Calculated properties

At the PBE0-D3(BJ)//ωB97X-D3(BJ) level, the gas-phase ion-pair formation e⁻ + MoO2Cl(OMe) → MoO2(OMe)⁺ + Cl⁻ + e⁻ (remark: not checked against measurements) shows a thermochemical onset at 0 K of 9.38 eV.